α-AlF3(01-12) + 1 AlF3, reaction Al* + 3 F* + 3 Zn(C2H5)2(g) → Al(C2H5)3(g) + 3 ZnF(C2H5)(g) at the added Al atom (originally bonded to 5 F), 1.92 nm² supercell
functional: rev-vdW-DF2//r2SCAN+rVV10
remark: r2SCAN+rVV10 missed its lab check on which materials etch
overall reaction energy per atom removed: 5.04 eV

bulk ZrF4 (C2/c), etch reaction ZrF4(s) + 3 HCOOH(g) → ZrF(HCOO)3(g) + 3 HF(g)
functional: r2SCAN+rVV10
overall reaction energy per atom removed: 3.09 eV